{"compound": "Ta2NbW5", "space_group": "Fmm2", "method": "r²SCAN", "volumetric mass density [g/cm^3]": 17.25, "average distance from each atom to its closest neighbor [Å]": 2.771}
{"compound": "Ag2AuSn", "space_group": "P4/mmm", "method": "PBEsol", "volumetric mass density [g/cm^3]": 12.08, "average distance from each atom to its closest neighbor [Å]": 2.915, "a-axis length [Å]": 4.123, "unit-cell edge length c [Å]": 4.298, "mean Ag-site bond distance (CN = 12) [Å]": 2.957}
{"compound": "InAlO3", "space_group": "R3c", "method": "r²SCAN", "volumetric mass density [g/cm^3]": 6.193, "average distance from each atom to its closest neighbor [Å]": 1.930, "a-axis length [Å]": 5.145, "unit-cell edge length c [Å]": 13.32, "mean In-site bond distance (CN = 6) [Å]": 2.195}
{"compound": "Ca3La6BC2Ga3", "space_group": "C2/m", "method": "r²SCAN", "volumetric mass density [g/cm^3]": 4.883, "average distance from each atom to its closest neighbor [Å]": 2.693, "a-axis length [Å]": 12.41, "unit-cell edge length b [Å]": 7.287, "unit-cell edge length c [Å]": 9.008, "conventional unit-cell parameter β [degrees]": 90.17}
{"compound": "tetragonal ordered In0.75Ga0.25N", "space_group": "I-42m, No. 121", "method": "r²SCAN", "volumetric mass density [g/cm^3]": 6.737, "average distance from each atom to its closest neighbor [Å]": 2.041, "a-axis length [Å]": 4.883, "unit-cell edge length c [Å]": 9.720, "mean N-site bond distance (CN = 4) [Å]": 2.114}
{"compound": "orthorhombic Fe5Co6In", "space_group": "Immm, No. 71", "method": "PBEsol", "volumetric mass density [g/cm^3]": 8.914, "average distance from each atom to its closest neighbor [Å]": 2.405, "a-axis length [Å]": 4.016, "unit-cell edge length b [Å]": 5.752, "unit-cell edge length c [Å]": 12.06, "mean In-site bond distance (CN = 8) [Å]": 2.554}
{"compound": "tetragonal TiNbCu8", "space_group": "P4/m, No. 83", "method": "PBEsol", "volumetric mass density [g/cm^3]": 8.691, "average distance from each atom to its closest neighbor [Å]": 2.497, "a-axis length [Å]": 5.679, "unit-cell edge length c [Å]": 3.845, "mean Cu-site bond distance (CN = 12) [Å]": 2.599}
{"compound": "trigonal B4NP2As", "space_group": "P3m1, No. 156", "method": "r²SCAN", "volumetric mass density [g/cm^3]": 3.740, "average distance from each atom to its closest neighbor [Å]": 1.847, "a-axis length [Å]": 3.110, "unit-cell edge length c [Å]": 10.29, "average B-site bond length (first coordination sphere) [Å]": 1.909}
{"compound": "rhombohedral Pd3Cu2", "space_group": "R-3m, No. 166", "method": "r²SCAN", "volumetric mass density [g/cm^3]": 10.83, "average distance from each atom to its closest neighbor [Å]": 2.613, "a-axis length [Å]": 2.714, "unit-cell edge length c [Å]": 32.20, "mean Pd-site bond distance (CN = 12) [Å]": 2.700}
{"compound": "ZrAuAg", "space_group": "I4mm", "method": "r²SCAN", "volumetric mass density [g/cm^3]": 11.68, "average distance from each atom to its closest neighbor [Å]": 2.891, "a-axis length [Å]": 3.564, "unit-cell edge length c [Å]": 8.865, "mean Zr-site bond distance (CN = 10) [Å]": 2.934}
{"compound": "hexagonal V4C2GaSn", "space_group": "P-6m2, No. 187", "method": "r²SCAN", "volumetric mass density [g/cm^3]": 6.888, "average distance from each atom to its closest neighbor [Å]": 2.215, "a-axis length [Å]": 3.004, "unit-cell edge length c [Å]": 12.84, "mean Ga-site bond distance (CN = 6) [Å]": 2.692}
{"compound": "trigonal RuRhCo", "space_group": "P3m1, No. 156", "method": "PBEsol", "volumetric mass density [g/cm^3]": 11.57, "average distance from each atom to its closest neighbor [Å]": 2.548, "a-axis length [Å]": 2.651, "unit-cell edge length c [Å]": 12.40, "mean Rh-site bond distance (CN = 12) [Å]": 2.616}